trigonal Ga6NP5 [P3m1], neutral V_P (site 5 of 5), 48-atom cell, chemical potentials of the pure elements | PBEsol+D3(BJ) (remark: doubtful: it includes the strain energy of another functional's geometry) | defect formation energy 3.09 eV
YRh2Ga2 [Cmme], In substituting for Ga (4-fold site), 1 in 12 | HSE | density of states N(E) averaged over approximately E_F ± 0.4 eV 0.385 states/eV per atom
monoclinic Ag2Al [C2/c] | vdW-DF2 | density of states N(E) averaged over approximately E_F ± 0.2 eV 0.302 states/eV per atom
monoclinic CuZrI6 [C2], neutral V_I (next to 1 Zr), 32 atoms per supercell | BEEF-vdW | computed maximum gap around the Fermi energy 1.278 eV | computed energy gap between occupied and unoccupied states 0.038 eV
rhombohedral ScInO (10-11) [R-3m], 11.8-Å-thick slab | MACE-MPA-0 (machine-learned potential) | surface energy σ 0.66 J m⁻²
Zr6Mn7 [R-3m] | HSE | computed band-gap energy 0.00 eV
tetragonal RuAuZn2 [P4/mmm], neutral V_Au, 32 atoms per supercell | HSE12s | density of states N(E) averaged over approximately E_F ± 0.4 eV 0.308 states/eV per atom
tetragonal ordered Mg0.2Zn0.8Te [I-4m2] | r²SCAN | unit-cell parameter a 4.362 angstrom | c 31.07 angstrom
monoclinic Sc8Ir4ZnIn [C2/m] | r²SCAN | cell volume per atom 19.6 Å³ per atom
tetragonal Cs2ZnSnTe4 (100) [I-42m], 4.5-Å-thick slab | HSE | computed minimum direct band gap 2.328 eV
orthorhombic La3Zn2Ga (100) [Cmmm], 5.2-Å-thick slab | GGA-PBEsol | work function φ 2.82 eV
Y3Sc4N7 [Imm2], C substituting for N (site 3 of 7), 1 in 14 | HSE (remark: doubtful: it includes the strain energy of another functional's geometry) | ΔE_sub 4.36 eV